Calculated properties

* Au2 Na1 P1 Se4 (I222): r2SCAN+rVV10 shifted to the HSE06 gap refractive index along the a axis at 589 nm 3.11, index of refraction for b-polarized light (589 nm) 2.71, refractive index for 589 nm light polarised parallel to the c-axis 2.94
* Cd1 Mg1 S2 (C2/m): r2SCAN calculated volume deformation potential of the minimum direct band gap -1.97 eV, bulk modulus B 62.8 GPa